{"compound": "Y2PdIn", "space_group": "P4/mmm", "method": "r2SCAN meta-GGA", "formation energy from the elements [eV atom⁻¹]": -0.76}
{"compound": "Ra2CrF6", "space_group": "Cmce", "method": "r²SCAN+U", "3d orbital population per Cr atom (occupied states)": 4.3, "barycentre of the filled part of the Cr 3d band referenced to the valence band edge E_v [eV]": -1.81, "2p orbital population per F atom (occupied states)": 5.8, "barycentre of the filled part of the F 2p band referenced to the valence band edge E_v [eV]": -5.53}
{"compound": "La2Ir4ZnGa3", "space_group": "P-4m2", "method": "r2SCAN meta-GGA", "mean atomic volume [A^3/atom]": 18.8}
{"compound": "aluminum arsenate (AlAsO4)", "space_group": "C222_1", "method": "r2SCAN meta-GGA", "elastic modulus c44 [GPa]": 45.0, "elastic modulus c55 [GPa]": 44.7, "elastic modulus c66 [GPa]": 19.6}
{"compound": "SrAu6Sn2", "space_group": "P4/mmm", "method": "r2SCAN meta-GGA", "density of states at the Fermi level [per eV per atom]": 0.27}
{"compound": "ErIrGe", "space_group": "Pnma", "method": "r2SCAN meta-GGA", "mean Bader atomic volume of erbium [Å³]": 14.8, "mean Bader atomic volume of iridium [Å³]": 23.3, "mean Bader atomic volume of germanium [Å³]": 16.5}
{"compound": "ordered Ba0.5Ca0.5Au5", "space_group": "Pmmm", "method": "r2SCAN meta-GGA", "absorptive part ε_2 of the interband dielectric function averaged from 800 to 2500 nm": 20}
{"compound": "TlFe2Br8", "space_group": "C2/m", "method": "r²SCAN+U+rVV10", "shear elastic modulus [GPa]": 4.3, "elastic modulus (E) [GPa]": 11.4, "Poisson's ratio σ": 0.32, "density [g/cm^3]": 4.44, "bulk modulus (K) [GPa]": 10.3, "universal anisotropy factor A_U": 1.5}